2H-MoTe2 (P63/mmc) with Sb on 6.25% of the Te sites (1.6×10²¹ cm⁻³), bulk layered crystal, periodic array of neutral dopants, at the undoped r2SCAN+rVV10 lattice, no spin-orbit coupling; r²SCAN on r²SCAN+rVV10 geometries (remark: not checked against measurements; its carriers are neither clearly free nor bound); dopant-induced CB edge shift (host-core reference): 0.060 eV; band-unfolding weight of the CBM state: 94 %; atom-projected weight of Sb at the conduction band edge EC: 1.0 %